When the (110) surface of Pt$_5$Ti$_3$ (P4/mmm) (thickness t = 11.7 Å) is calculated with r²SCAN, the average nearest-neighbour interatomic distance is 2.610 Å, the vertical distance between the film's topmost and bottommost nuclei is 9.316 Å and the shortest interatomic distance d$_{min}$ is 2.549 Å. When the (100) surface of Co$_2$CaSiP (I4mm) (thickness t = 7.6 Å) is calculated with r²SCAN, the average nearest-neighbour interatomic distance is 2.286 Å, the vertical distance between the film's topmost and bottommost nuclei is 6.286 Å and the shortest interatomic distance d$_{min}$ is 2.080 Å. We ran GGA-PBEsol on a slab model of the (110) surface of GaZn$_2$Au (≈7 Å thick, Au → Ni substitution at the outermost Au sites) and found that its average nearest-neighbour interatomic distance is 2.526 Å, its distance between the outermost atomic planes is 4.874 Å and its separation between a replacement atom and the closest atom in the rest of the thin film is 2.485 Å. When the (101) surface of In$_4$Ca$_9$ (I4/m) (thickness t = 4.9 Å) is calculated with r²SCAN, the average nearest-neighbour interatomic distance is 3.248 Å, the vertical distance between the film's topmost and bottommost nuclei is 3.476 Å and the shortest interatomic distance d$_{min}$ is 3.200 Å. We ran GGA-PBEsol on the (11-20) surface of MnFe3Ni (R3m) (7.3 Å film) (remark: doubtful) and found that its average nearest-neighbour interatomic distance is 2.371 Å, its vertical distance between the film's topmost and bottommost nuclei is 6.262 Å and its shortest interatomic distance d$_{min}$ is 2.330 Å. When a (100) film of MoAlSb (about 9 Å thick, with Tl for the outermost Al) is calculated with GGA-PBEsol, the average nearest-neighbour interatomic distance is 2.738 Å, the distance between the outermost atomic planes is 8.476 Å and the separation between a replacement atom and the closest atom in the rest of the thin film is 3.000 Å. When the (11$\bar{2}$0) surface of Al$_2$AgAu$_2$Ca (P$\bar{3}$m1) (thickness t = 8.9 Å) is calculated with r²SCAN, the average nearest-neighbour interatomic distance is 2.676 Å, the vertical distance between the film's topmost and bottommost nuclei is 6.723 Å and the shortest interatomic distance d$_{min}$ is 2.513 Å. When the (100) surface of Cd5OS4 (I-4m2) (4.1 Å film) is calculated with HSE, the average nearest-neighbour interatomic distance is 2.355 Å and the shortest interatomic distance d$_{min}$ is 2.090 Å. When the (100) surface of alpha-V2O5 (Pmmn) (3.5 Å film) is calculated with r²SCAN, the average nearest-neighbour interatomic distance is 1.666 Å, the vertical distance between the film's topmost and bottommost nuclei is 2.436 Å and the shortest interatomic distance d$_{min}$ is 1.577 Å. When the (100) surface of Pd5Au4Ag2 (P-1) (14.3 Å film) is calculated with r²SCAN, the average nearest-neighbour interatomic distance is 2.778 Å, the vertical distance between the film's topmost and bottommost nuclei is 13.73 Å and the shortest interatomic distance d$_{min}$ is 2.731 Å. We ran r²SCAN on the (11$\bar{2}$0) surface of CrRbSe$_2$ (P$\bar{3}$m1) (thickness t = 3.8 Å) and found that its average nearest-neighbour interatomic distance is 2.568 Å, its vertical distance between the film's topmost and bottommost nuclei is 3.238 Å and its shortest interatomic distance d$_{min}$ is 2.375 Å. When the (10$\bar{1}$0) surface of InPt$_2$Tb (P6$_3$/mmc) (thickness t = 3.9 Å) is calculated with GGA-PBEsol, the average nearest-neighbour interatomic distance is 2.646 Å, the vertical distance between the film's topmost and bottommost nuclei is 2.447 Å and the shortest interatomic distance d$_{min}$ is 2.605 Å. We ran r²SCAN on the (11-20) surface of ScTaN2 (P63/mmc) (4.6 Å film) and found that its average nearest-neighbour interatomic distance is 2.021 Å, its vertical distance between the film's topmost and bottommost nuclei is 3.147 Å and its shortest interatomic distance d$_{min}$ is 1.931 Å. We ran r²SCAN on the (100) surface of ScPd4Au3 (I4/mmm) (4.1 Å film) and found that its average nearest-neighbour interatomic distance is 2.709 Å, its vertical distance between the film's topmost and bottommost nuclei is 2.323 Å and its shortest interatomic distance d$_{min}$ is 2.607 Å. When the (11$\bar{2}$0) surface of BiIn$_5$Ag$_2$Ni$_2$ (P3m1) (thickness t = 9.0 Å) is calculated with r²SCAN, the average nearest-neighbour interatomic distance is 2.615 Å, the vertical distance between the film's topmost and bottommost nuclei is 7.597 Å and the shortest interatomic distance d$_{min}$ is 2.504 Å. When the (110) surface of SnAu$_2$Sr$_3$ (P4/mmm) (thickness t = 5.4 Å) is calculated with GGA-PBEsol, the average nearest-neighbour interatomic distance is 3.081 Å, the vertical distance between the film's topmost and bottommost nuclei is 2.986 Å and the shortest interatomic distance d$_{min}$ is 3.022 Å. When the (110) surface of chalcopyrite SnCdSb$_2$ (thickness t = 4.6 Å) is calculated with r²SCAN, the average nearest-neighbour interatomic distance is 2.756 Å, the vertical distance between the film's topmost and bottommost nuclei is 3.349 Å and the shortest interatomic distance d$_{min}$ is 2.741 Å. We ran r²SCAN on the (001) surface of WRu12 (Im-3) (10.7 Å film) and found that its average nearest-neighbour interatomic distance is 2.507 Å, its vertical distance between the film's topmost and bottommost nuclei is 9.437 Å and its shortest interatomic distance d$_{min}$ is 2.434 Å. When the (100) surface of MnCd$_4$S$_4$Se (I$\bar{4}$) (thickness t = 18.3 Å) is calculated with HSE, the average nearest-neighbour interatomic distance is 2.464 Å, the vertical distance between the film's topmost and bottommost nuclei is 18.01 Å and the shortest interatomic distance d$_{min}$ is 2.325 Å. We ran r²SCAN on the (100) surface of Hg3STe2 (Imm2) (4.5 Å film) and found that its average nearest-neighbour interatomic distance is 2.590 Å, its vertical distance between the film's topmost and bottommost nuclei is 3.005 Å and its shortest interatomic distance d$_{min}$ is 2.485 Å. When the (100) surface of SrO$_2$ (strontium dioxide) (Immm) (thickness t = 10.5 Å) is calculated with HSE, the average nearest-neighbour interatomic distance is 1.815 Å, the vertical distance between the film's topmost and bottommost nuclei is 8.310 Å and the shortest interatomic distance d$_{min}$ is 1.466 Å. We ran r²SCAN on the (001) surface of In$_4$CuAg$_2$ (C2/m) (thickness t = 5.4 Å) and found that its average nearest-neighbour interatomic distance is 2.685 Å, its vertical distance between the film's topmost and bottommost nuclei is 3.186 Å and its shortest interatomic distance d$_{min}$ is 2.673 Å. When the (101) surface of NiIr$_2$ (I4/mmm) (thickness t = 10.4 Å) is calculated with r²SCAN, the average nearest-neighbour interatomic distance is 2.534 Å, the vertical distance between the film's topmost and bottommost nuclei is 9.323 Å and the shortest interatomic distance d$_{min}$ is 2.490 Å. When a slab model of the (100) surface of Zn$_4$Pt$_2$Ba (about 8 Å thick, orientation given in the ordered crystal's axes, with gallium in place of the outermost zinc) is calculated with GGA-PBEsol, the average nearest-neighbour interatomic distance is 2.591 Å, the distance between the outermost atomic planes is 8.491 Å and the separation between a replacement atom and the closest atom in the rest of the thin film is 2.418 Å. When a 2D form of NiFeSe$_4$ (C2/m) (2L) is calculated with r2SCAN+rVV10, the average nearest-neighbour interatomic distance is 2.383 Å, the distance between the outermost atomic planes is 7.991 Å and the average spacing between adjacent layers is 5.341 Å. When a sheet of CaPS3 (R-3) (1 layer) is calculated with HSE06+D3, the average nearest-neighbour interatomic distance is 2.185 Å, the distance between the outermost atomic planes is 3.332 Å and the unit-cell parameter a is 6.508 Å. When the (010) surface of ordered ZnSe$_{0.5}$Te$_{0.5}$ (Cm) (thickness t = 6.2 Å) is calculated with HSE, the average nearest-neighbour interatomic distance is 2.471 Å, the vertical distance between the film's topmost and bottommost nuclei is 4.654 Å and the shortest interatomic distance d$_{min}$ is 2.395 Å. When the (10-11) surface of SrAs2O6 (P63/mcm) (3.9 Å film) is calculated with HSE, the average nearest-neighbour interatomic distance is 1.778 Å, the vertical distance between the film's topmost and bottommost nuclei is 4.105 Å and the shortest interatomic distance d$_{min}$ is 1.625 Å. When the (110) surface of InMgSrBa (F$\bar{4}$3m) (thickness t = 8.8 Å) is calculated with r²SCAN, the average nearest-neighbour interatomic distance is 3.544 Å, the vertical distance between the film's topmost and bottommost nuclei is 6.250 Å and the shortest interatomic distance d$_{min}$ is 3.454 Å. We ran r²SCAN on the (001) surface of In$_4$IrLa (Pmma) (thickness t = 7.4 Å) and found that its average nearest-neighbour interatomic distance is 2.877 Å, its vertical distance between the film's topmost and bottommost nuclei is 5.376 Å and its shortest interatomic distance d$_{min}$ is 2.633 Å. When the (010) surface of Zn$_2$SrK$_2$S$_4$ (C2/m) (thickness t = 8.0 Å) is calculated with HSE, the average nearest-neighbour interatomic distance is 2.492 Å, the vertical distance between the film's topmost and bottommost nuclei is 6.495 Å and the shortest interatomic distance d$_{min}$ is 2.148 Å. When the (110) surface of AlMo (Fd$\bar{3}$m) (thickness t = 8.7 Å) is calculated with r²SCAN, the average nearest-neighbour interatomic distance is 2.605 Å, the vertical distance between the film's topmost and bottommost nuclei is 6.746 Å and the shortest interatomic distance d$_{min}$ is 2.578 Å.